compound; space group; case; method; remark; result
a-Ga2O3; -; Ga atom (bonded to 5 O at 1.89 to 2.02 Å), defect-free quenched configuration #6; r²SCAN with semicore states; "such values missed their lab check; a learned potential made the glass"; ⁷¹Ga quadrupolar coupling constant C_Q -19.3 MHz
polar orthorhombic (Pca21) HfO2 with Ti on 6.25% of the cation sites; -; (001) thin film, in-plane biaxial strain +1%, one Hf30Ti2O64 quasirandom supercell, homogeneous ferroelectric switching along the Pbcm path in which O²⁻ penetrates the cation planes; DFT-PBEsol; not checked against measurements; "activation barrier for ferroelectric switching 160.4 meV per formula unit; energy of the switched state referenced to the as-built state, dopants staying on the same sites 0.1 meV per formula unit; Psp (half the switching charge along c) 70.6 μC/cm2"
SiH2I2 adsorbate on tetragonal WSi2(112) (Si termination) precovered with CH3 at 4.8 nm⁻²; -; A = 1.24 nm²; rev-vdW-DF2; this method missed its lab check on clean surfaces; "ΔE_ads (negative for stable adsorption) -0.33 eV; change in adsorbate binding energy from the clean surface (positive = weakened, negative = strengthened) 0.30 eV"
β-Si3N4(0001) with 6.0 NH2 and 6.0 NH per nm²; -; "etch step (*N)2(*NH)GeF + HCl(g) → (*N)2GeClF···*NH2 (HCl adding across the Ge-N back bond (to *NH); Ge in place of the reacting Si atom), 1.50 nm² cell"; rev-vdW-DF2//r²SCAN+rVV10; "not checked against measurements; a proton is already shared or passed in the adsorbed state"; reactant adsorption energy (negative if bound) -1.00 eV
aluminium nitride (AlN); -; As incorporated on the Al sublattice, net charge: -1, unpaired electrons: 1; DFT-HSE06; from a small supercell, whose images affect the defect strongly; "smallest eigenvalue of the on-site force-constant matrix of As 9.7 eV/Å²; intermediate principal value of the onsite force-constant tensor Φii of the arsenic atom 15.5 eV/Å²; on-site force constant of As along the stiffest direction 16.3 eV/Å²"
•Si≡N3 defect near the interface of Si3N4 on polar-face Al0.25Ga0.75N; -; 1.0 Å into the amorphous Si3N4 from interface 2, the N face, (000-1), of Al0.25Ga0.75N against Si3N4, total charge 0, reaction: Si-H + NH3 → Si-NH2 + H2; DFT-r2SCAN; "one path at one site in one model; not checked against measurements"; "IS energy vs. isolated neutral passivated site + NH3(g) 0.26 eV; energy of the transition state with respect to a lone neutral passivated site and a free NH3 molecule 2.25 eV; energy of the final state with respect to the neutral passivated site alone and a free NH3 molecule 1.03 eV"
C-type yttrium(III) oxide; -; defect pair of N incorporated on the O sublattice and Si incorporated on the Y sublattice, charge +3, spin 1/2, on the Y site with 6 O at a mean 2.28 Å, about C1 symmetry, nucleus: Y with 6 O at 2.17 to 2.66 Å, 3.48 Å from the atom with the most spin; r²SCAN on HSE06 geometries; -; net spin within the atom's Voronoi cell 0.005 electrons
the reaction IrCl3* → IrCl2* + Cl* on Si-terminated IrSi(011) (axes b < a < c) precovered with 7.6 Si per nm²; -; 1.57 nm² cell; harmonic transition-state theory on r²SCAN+rVV10//rev-vdW-DF2; "the same calculation in rev-vdW-DF2 missed its lab check on clean surfaces' barriers; no saddle, as the path falls straight to the products; may be too fast, as any rise to the separated fragments isn't counted"; log10 of the probability of reaction per surface impingement from the gas at 300 °C 0.0
TeO2 (amorphous); -; reaction Te-O + HF → Te-F + H-O of one molecule with one Te-O bond, attack at the Te of one TeO3 unit, 1.91 Å bond taken as typical, leaving O shared by 2 Te with a bridging angle of 131°; PBE0-D3(BJ) on r²SCAN+rVV10 geometries; "a learned potential made the glass; the molecule splits at another bond first; the attacked bond doesn't fully break"; calculated band gap Eg of the simulation cell (Γ point, product) 4.67 eV
α-cristobalite SiO2(101) slab bearing 4.9 single silanols (≡Si-OH) per square nanometer of surface; -; "band of the scissor of CH2 bonded to C and N (mixed with the antisymmetric deformation of CH3 bonded to C; 2 modes per cell) at the reacting site after the step O-H* + SiMe3(NEt2) → O-SiMe2(NEt2)* + CH4, simulation cell of 1.6 nm²"; r²SCAN+rVV10; "not checked against measurements; the product may have lower forms"; absolute IR intensity A per cell (E-field perpendicular to the surface) 0.8 km/mol
Ba/Mo co-substituted Pca2₁ HfO2 (Ba on 3.12% of cation sites, Mo on 3.12% of cation sites); -; zero pressure, single Hf30BaMoO64 SQS realization, uniform (no nucleation or domain walls) switching via Pbcm with through-plane O displacement past the cations; DFT-PBEsol; "the same calculation in r2SCAN+rVV10 missed its lab check; real films switch at far lower fields"; "intrinsic coercive field from the maximum slope of the switching path, forward 17.4 MV/cm; intrinsic coercive field from max. dE/dP along the path, backward switching 19.3 MV/cm"
InGaZnO4 (amorphous, quench rate = 270 K/ps); -; "Zn atom (with a share of the trapped electrons; neighbours O at 1.98, 2.17 and 2.20 Å; nearest metal In at 2.58 Å; 1.57 Å from the defect) at an O vacancy with one H 3.0 Å away (charge -1; as H on metal; the missing O was bonded to 1 In, 1 Ga and 1 Zn; the metals nearest to the vacant site are Zn at 1.6 Å, In at 2.0 Å, Ga at 2.5 Å, Zn at 3.1 Å and Zn at 3.5 Å)"; HSE06 on r²SCAN geometries; "such values missed their lab check; a learned potential made the glass; it may ionize in a larger cell; metals trap two of the electrons, and in HSE06 such forms are almost never as stable as charge +1; includes a lasting rearrangement of the glass"; "⁶⁷Zn quadrupole coupling constant (C_Q) -26.9 MHz; asymmetry parameter η of the electric field gradient tensor 0.50"
interstitial La in amorphous Ti38B25N37; -; inserted into the largest voids, then relaxed, average over sites; RPBE on r²SCAN geometries; "the same calculation in r2SCAN missed its lab check; a learned potential made the glass; other atoms move most in some hops; single hops understate the barrier to diffusion"; "minimum single-hop barrier 1.92 eV; solution energy at the saddle point of the lowest-barrier hop, relative to bulk La 1.93 eV"
diffusion of the pair of substitutional S and a vacancy on Si sites along the coincidence interface of tetragonal WSi2(110) with Ta-terminated WC-type TaN(0001); -; matched at 4:9 surface cells, rotated by 0.2°, TaN strained by 3.1% and 2.3%; DFT-r2SCAN; "this method missed its lab check; an idealized interface"; E_seg relative to the same defect in bulk WSi2 (negative = bound) -2.10 eV
Pd2Al3; P-3m1; free-standing wire, 1.25 nm across and running along [0001],, longitudinal transport at 300 K, one 40-atom Al24Pd16 unit per period; PBEsol on rescaled r²SCAN geometries; not checked against measurements; "ballistic Landauer conductance at μ − EF = -0.2 eV 8.56 G₀; ballistic Landauer conductance at μ − EF = -0.1 eV 8.33 G₀; ballistic Landauer conductance at μ − EF = +0.1 eV 8.09 G₀; ballistic Landauer conductance at μ − EF = +0.2 eV 9.81 G₀"
TiTaN2; I41/amd; Fe on N's site, an ordered alloy; DFT-r2SCAN; -; "net Bader charge of iron -1.61 e; Fe magnetic moment 0 μ_B; V_rel 9.9 Å3; nearest Fe–Ti separation 2.16 Å; nearest Fe–Ta separation 2.25 Å"
hafnium zirconate (HfZrO4); Pc; defect pair of Mg incorporated on the Hf sublattice and Ta incorporated on the Hf sublattice, polar orthorhombic phase, Hf and Zr in alternate (001) planes, charge -2, spin 1/2, about C1 symmetry, nucleus: Zr with 7 O at 2.04 to 2.27 Å, 3.41 Å from the atom with the most spin; r²SCAN on HSE06 geometries; "hardly checked against measurements for such a metal; the isotropic part lacks core polarization; in a test radical the isotropic part was over 25% off the all-electron value"; ⁹¹Zr dipolar hyperfine term T (A∥ = a_iso + 2T) -0.74 MHz
GaAs (F-43m) with P on 1.56% of the As sites (3.4×10²⁰ cm⁻³); -; periodic array of neutral dopants, at the undoped r2SCAN lattice, no spin-orbit coupling; LAK on r²SCAN geometries; not checked against measurements; "calculated bandgap of the undoped material 1.416 eV; calculated Eg between filled and empty bands (doped supercell, sampled k-points) 1.421 eV"
disilicon dinitride oxide (Si2N2O); Cmc21; defect pair of Al incorporated on the Si sublattice and F incorporated on the O sublattice, charge -1, spin 1/2, about C1 symmetry, nucleus: Si with 1 O at 1.63 Å and 3 N at 1.71 to 1.73 Å, 3.1 Å from the atom with the most spin; PBEsol on HSE06 geometries; "this charge is never the stable one; the isotropic part lacks core polarization"; "isotropic hyperfine constant a(²⁹Si) -37.3 MHz; ²⁹Si anisotropic hyperfine parameter b (with A∥ = a + 2b) -2.65 MHz"
elemental silicon (Si); -; defect pair of substitutional C and F at an interstitial site, spin magnetic moments of 0 and 1 μB in charge states +1 and 0, respectively; DFT-HSE06; one charge is never the lowest (negative U); "ΔQ (+1/0) 1.36 amu^½ Å; maximum ionic displacement between the +1 and 0 charge states 0.18 Å"
encounter complex in the gas-phase protolytic reaction of Ga(CH3)F2 with HF yielding GaF3 and CH4; -; total electron spin 0; ωB97M-V//ωB97X-D3(BJ); not checked against measurements; ΔH_298 with respect to the isolated reactants -47.2 kJ mol⁻¹
gallium(III) nitride (GaN); -; defect pair of Cd incorporated on the Ga sublattice and Zn incorporated on the Ga sublattice, charge 0, spin 1, about C1 symmetry, nucleus: Zn with 4 N at 2.00 to 2.02 Å, part of the defect, 2.02 Å from the atom with the most spin; PBEsol on HSE06 geometries; -; "CQ(⁶⁷Zn) 16.1 MHz; net spin within the atom's Voronoi cell 0.050 electrons"
SiO2 on the {0001} faces of 4H-SiC; -; "Si atom (bonded to 1 O at 1.66 Å and 2 C at 1.88 Å; 1.8 Å from the defect's centre; 0.9 Å into the 4H-SiC from the interface at the Si face (0001) of 4H-SiC) at a C vacancy (charge 0; 1.3 Å into the 4H-SiC from the interface at the Si face (0001) of 4H-SiC) in a stack"; PBEsol ΔSCF on HSE06 geometries; "atoms' shifts narrowly missed their lab check; one small model of the interface; atoms move off their sites; the frozen core made Si's shifts 12% too large in test molecules"; "XPS binding-energy shift of Si 2p from the same atom's defect-free value -0.22 eV; initial-state Si 2p binding energy shift relative to the same atom in the defect-free structure 0.26 eV; final-state relaxation contribution to the Si 2p BE shift vs. the same atom with no defect -0.48 eV"
Ru(10-10) with 1.1 F/nm² on the terrace; -; etch step *RuF3 + *F → RuF4(g) (the Ru is an adatom, and takes F from the terrace), cell area 0.92 nm²; RPBE//r²SCAN+rVV10; "not checked against measurements; its electronic state is in doubt; r2SCAN+rVV10's magnetism here may be an artefact; the open-shell product is less sure"; "E_des of the gaseous product 3.74 eV; energy to desorb the gaseous product from its lowest-energy adsorbed form found 3.87 eV"
the gas-phase insertion Ru(CH3)Cp(CO)2 + SiF2 → Ru(SiF2CH3)Cp(CO)2; -; -; PBE0-D3(BJ) on a saddle from the learned potential OrbMol-v2; "not checked against measurements; DFT didn't confirm this saddle"; electronic energy of the transition state for step 2 of 2 on the singlet pathway relative to the separated reactants 17.8 kJ mol⁻¹
amorphous In2O3; -; "O atom (bonded to 3 In; 2.32 Å from the defect) at an O vacancy holding two H (charge +2; as one H on metal and a hydroxyl; the missing O was bonded to 4 In; nearest metals In at 2.1 Å, In at 2.1 Å, In at 2.4 Å, In at 2.6 Å and In at 3.5 Å)"; HSE06 on r²SCAN geometries; "such values missed their lab check; a learned potential made the glass"; C_Q(¹⁷O) 5.73 MHz
magnesia (MgO); -; defect pair of F incorporated on the O sublattice and F incorporated on the O sublattice, charge +1, spin 1/2, about D2h symmetry, nucleus: Mg with 5 O at 2.04 to 2.10 Å and 1 F at 2.19 Å, 3.09 Å from the atom with the most spin, mean of 4 alike; DFT-HSE06; this charge is never the stable one; "magnesium-25 quadrupole coupling constant eQV_zz/h 5.24 MHz; ηQ 0.07; net spin within the atom's Voronoi cell 0.020 electrons; s-orbital spin population in the atom's PAW sphere 0.004 electrons; p-orbital spin population in the atom's PAW sphere 0.001 electrons"
amorphous In-Ga-Zn oxide (In:Ga:Zn = 2:1:3); -; "O atom (bonded to 1 In, 1 Ga and 2 Zn; 3.12 Å from the defect) at interstitial H (charge -1; as a hydroxyl; nearest metals Zn at 2.4 Å, Ga at 2.4 Å, In at 2.6 Å, In at 2.8 Å and Zn at 3.0 Å)"; LAK on r²SCAN geometries; "such values missed their lab check; a learned potential made the glass; metals trap two of the electrons, and in HSE06 such forms are almost never as stable as charge +1"; C_Q(¹⁷O) 3.27 MHz
indium(III) phosphide (InP); F-43m; N_P substitutional defect at a 30° Shockley partial with In core, Burgers vector 1/6⟨112⟩, line along ⟨110⟩, glide plane (111), core structure: glide set, with its core atoms paired along the line, one defect per 16.7 Å of line; DFT-r2SCAN; this method missed its lab check in Si; "defect–dislocation interaction energy, attraction counted as positive, Fermi energy 0.56 eV above the valence band edge 0.37 eV; defect–dislocation interaction energy, attraction counted as positive, Fermi energy 1.01 eV above the valence band edge 0.35 eV"
germanium (Ge); -; Ti at an interstitial site, at the measured lattice, charge +1, spin 3/2, about Td symmetry, nucleus: Ge with 4 Ge at 2.45 Å, 6.33 Å from the atom with the most spin, mean of 24 alike; DFT-HSE06; -; "net spin within the atom's Voronoi cell 0.004 electrons; p-orbital spin population in the atom's PAW sphere 0.001 electrons"
reaction Ir(MeCp)(chd)(g) + 6 HCOOH(g) → Ir(s) + C6H6(g) + 12 CO(g) + 21/2 H2(g); -; chd: 1,3-cyclohexadiene; rev-vdW-DF2; this method missed its lab check, putting depositions too far uphill; "ΔE_rxn (electronic) 14.00 eV; Gibbs free energy of reaction at 200 °C and 1 bar partial pressure of each gas 0.36 eV; Gibbs free energy of reaction at 300 °C and 1 bar partial pressure of each gas -1.92 eV; Gibbs free energy of reaction at 400 °C and 1 bar partial pressure of each gas -4.22 eV"
amorphous In-Ga-Zn oxide (In:Ga:Zn = 4:1:1); -; "O atom (bonded to 4 In; 3.25 Å from the defect) at an O vacancy holding two H (charge 0; as two H on metals; the missing O was bonded to 3 In; nearest metals In at 2.1 Å, In at 2.2 Å, In at 2.2 Å, In at 3.0 Å and In at 3.4 Å)"; DFT-r2SCAN; "not checked against measurements; a learned potential made the glass; with the core hole its sign may differ"; "initial-state O 1s binding energy relative to the average for oxygen in the defect-free film -0.11 eV; ΔEB(O 1s, initial state) with respect to the same site in the defect-free cell 0.02 eV"